Calculated properties

| Compound | System | Method | Remark | Change in adsorption energy relative to the clean surface (positive = weaker binding) [eV] |
|---|---|---|---|---|
| MoF adsorbed on the F-precovered (12.1 nm⁻²), Si-terminated (112) surface of tetragonal MoSi2 | 1.24 nm² cell | optB88-vdW//rev-vdW-DF2 | the same calculation in rev-vdW-DF2 missed its lab check on clean surfaces; the surface itself rearranges; an adsorbed state may be short-lived; may include a further rebuilding of the surface | 0.80 |
| atomic Co adsorbed on Co/Si-terminated CoSi(100) precovered with 6.8 SiCl per nm² | 1.17 nm² cell | r²SCAN+rVV10//rev-vdW-DF2 | the same calculation in rev-vdW-DF2 missed its lab check on clean surfaces; the energy of spin polarization is rev-vdW-DF2's; the layer has a lower arrangement that the search missed; the slab's lower magnetic state isn't used | -1.84 |
| NH2NH adsorbate on ruthenium (0001) with ethylbenzene preadsorbed at an areal density of 1.3 nm⁻² | 1.59 nm² cell, PhEt: ethylbenzene | optB88-vdW//rev-vdW-DF2 | the same calculation in rev-vdW-DF2 missed its lab check on clean surfaces; the clean surface's cell may differ in width | 0.31 |
| NH3(ad) on a Rh(111) slab preloaded with 1.3 acac ligands per nm² | 1.57 nm² cell, acac: acetylacetonate | rev-vdW-DF2 | this method missed its lab check on clean surfaces; the clean surface's cell may differ in width | -0.15 |
| Al(dmap) adsorbed on Al-terminated θ-CuAl2(001) precovered with 2.7 dmap per nm² | 1.83 nm² cell, dmap: 1-dimethylamino-2-propoxide | r²SCAN+rVV10//rev-vdW-DF2 | the same calculation in rev-vdW-DF2 missed its lab check on clean surfaces; the surface itself rearranges; the search may have missed a lower arrangement of the layer; the clean surface's cell may differ in width; it binds differently on the clean surface | 2.43 |
| O adatom on the Mo(110) surface with an initial C6H6 areal density of 1.1 nm⁻² | 1.75 nm² cell | RPBE//rev-vdW-DF2 | the same calculation in rev-vdW-DF2 missed its lab check on clean surfaces; the clean surface's cell may differ in width | -0.01 |
| Cp adsorbed on Al/Ni-terminated NiAl(110) precovered with 12.2 Al per nm² | 1.64 nm² cell | RPBE//rev-vdW-DF2 | the same calculation in rev-vdW-DF2 missed its lab check on clean surfaces; the clean surface's cell may differ in width | -0.46 |
| CH3CH2I adsorbed on Ir(111) precovered with 1.9 hfac per nm² | 1.61 nm² cell, hfac: hexafluoroacetylacetonate | r²SCAN+rVV10//rev-vdW-DF2 | the same calculation in rev-vdW-DF2 missed its lab check on clean surfaces; the clean surface's cell may differ in width | -0.18 |